When Cl substituting for Al at the Σ5 (310)[001] symmetric tilt grain boundary in CsCl-type IrAl (one solute atom per 0.85 nm²) is calculated with DFT-PBEsol (remark: not checked against measurements; the solute relaxes over 1 Å off that site), the segregation energy from a substitutional site in bulk IrAl (negative if bound) (most stable site) is -2.26 eV.